{"formula": "intermetallic Mn2Pd5Zn(001) surface", "sg": "Pbam, no. 55", "xc": "r2SCAN", "surface energy [J/m2]": 1.65}